Simulation summary

Formula	Space group	System	Theory	Remark	Total energy with respect to the R3-ordered phase [meV per atom]
GaAl3O6	R-3	R-3 order with 50% unlike pairs	WC	doubtful: it includes the strain energy of another functional's geometry	4.359
ordered In0.5Ga1.5O3	R32	-	LDA	doubtful: it includes the strain energy of another functional's geometry	1.639
InGaAl2O6	R32	R32 ordered phase, 0% dissimilar pairs	PBEsol	-	1.360
TlInV2O6	R-3	R-3 ordered phase, 100% dissimilar pairs	MS2	doubtful: it includes the strain energy of another functional's geometry	9.043
Ga3ScO6	R-3	R-3 ordered phase, 29% dissimilar pairs	MACE-MPA-0+D3(BJ) (machine-learned potential)	-	0.771
KLiNb2O6	R3m	R3m ordered phase, 40% dissimilar pairs	PBE	-	270.8
ScGaAl2O6	R32	R32 order with 25% unlike pairs	HSE03	doubtful: it includes the strain energy of another functional's geometry	11.29
In3ScO6	R-3	R-3 ordered phase, 50% dissimilar pairs	LDA	doubtful: it includes the strain energy of another functional's geometry	2.051
ordered Ga1.5Al0.5O3	R32	R32 ordered phase, 50% dissimilar pairs	PBE	doubtful: it includes the strain energy of another functional's geometry	6.519
Mg2TiSiO6	R-3	R-3 order with 0% unlike pairs	LDA	doubtful: it includes the strain energy of another functional's geometry	-0.100
ordered In1.5Ga0.5O3	R-3	R-3 ordered phase, 12% dissimilar pairs	PBEsol	-	8.020
Sc3GaO6	R-3	-	RPBE	doubtful: it includes the strain energy of another functional's geometry	-5.014